DFT results

Within HSE06 (relaxed in HSE06), F-doped amorphous In-Zn-O (one F_O, In:Zn = 1:5) (O site, d(O–Zn) = 1.93, 1.99, 2.04, 2.07 Å in the pristine structure) (remark: a learned potential made the glass; not checked against measurements; one site in one model) is found to have an O vacancy filling energy relative to ½F$_{2}$ (q = 0 empty, q = +1 filled, E$_{F}$ at the CBM, negative if exothermic) of -5.44 eV and an O vacancy filling energy relative to ½F$_{2}$ (q = +2 empty, q = +1 filled, E$_{F}$ at the CBM, negative if exothermic) of -4.60 eV.
the Cl_O defect in a-In-Ga-Zn-O with a cation ratio of In:Ga:Zn = 2:1:2 (first shell of the O site before the defect is introduced: Ga at 1.82 Å, In at 2.17, 2.27 and 2.31 Å) was studied in DD-PBE0 (remark: a learned potential made the glass; not checked against measurements; one site in one model), where its O vacancy filling energy relative to ½Cl$_{2}$ (q = 0 empty, q = +1 filled, E$_{F}$ at the CBM, negative if exothermic) equals -1.17 eV and its O vacancy filling energy relative to ½Cl$_{2}$ (q = +2 empty, q = +1 filled, E$_{F}$ at the CBM, negative if exothermic) equals -1.89 eV.
Within DD-PBE0, Cl on O's site in amorphous In-Ga-Zn oxide (In:Ga:Zn = 1:3:2) (at an O site originally bonded to Ga at 1.79 Å, Zn at 1.94 Å, Zn at 2.10 Å, In at 2.41 Å) (remark: a learned potential made the glass; not checked against measurements; one site in one model; includes a lasting rearrangement of the glass) is found to have an O vacancy filling energy relative to ½Cl$_{2}$ (q = 0 empty, q = +1 filled, E$_{F}$ at the CBM, negative if exothermic) of 0.09 eV.
Within HSE06, F-doped amorphous Ga-Zn-O (one F_O, Ga:Zn = 1:1) (averaged over 7 sites where the replaced O was coordinated by 2 Ga and 1 Zn) (remark: a learned potential made the glass; not checked against measurements) is found to have an O vacancy filling energy relative to ½F$_{2}$ (q = 0 empty, q = +1 filled, E$_{F}$ at the CBM, negative if exothermic) of -3.72 eV and an O vacancy filling energy relative to ½F$_{2}$ (q = +2 empty, q = +1 filled, E$_{F}$ at the CBM, negative if exothermic) of -5.02 eV.
Cl-doped amorphous Ga-Zn-O (one Cl_O, Ga:Zn = 5:1) (O site, d(Ga–O) = 1.79, 1.88, 1.91 Å in the defect-free cell) was studied in HSE06 (remark: a learned potential made the glass; not checked against measurements; one site in one model), where its O vacancy filling energy relative to ½Cl$_{2}$ (q = 0 empty, q = +1 filled, E$_{F}$ at the CBM, negative if exothermic) equals 0.34 eV.
F-doped amorphous Ga-Zn-O (one F_O, Ga:Zn = 2:1) (O site, d(Ga–O) = 1.84, 1.88 Å and d(Zn–O) = 1.96 Å in the defect-free cell) was studied in HSE06 (remark: a learned potential made the glass; not checked against measurements; one site in one model; includes a lasting rearrangement of the glass), where its O vacancy filling energy relative to ½F$_{2}$ (q = 0 empty, q = +1 filled, E$_{F}$ at the CBM, negative if exothermic) equals -4.26 eV and its O vacancy filling energy relative to ½F$_{2}$ (q = +2 empty, q = +1 filled, E$_{F}$ at the CBM, negative if exothermic) equals -5.43 eV.
Cl-doped amorphous In-Zn-O (one Cl_O, In:Zn = 2:1) (at a host O position coordinated by Zn (1.87 Å), In (2.04 Å) and Zn (2.05 Å) before substitution) was studied in DD-PBE0 (remark: a learned potential made the glass; not checked against measurements; one site in one model; includes a lasting rearrangement of the glass), where its O vacancy filling energy relative to ½Cl$_{2}$ (q = 0 empty, q = +1 filled, E$_{F}$ at the CBM, negative if exothermic) equals -2.13 eV and its O vacancy filling energy relative to ½Cl$_{2}$ (q = +2 empty, q = +1 filled, E$_{F}$ at the CBM, negative if exothermic) equals -3.57 eV.